Simulation summary

Heusler Cu₂GaSc [Fm3̄m], W-on-Sc substitution, 1 of 8 replaced
functional: MACE-MPA-0 (machine-learned potential)
substitutional energy: 2.77 eV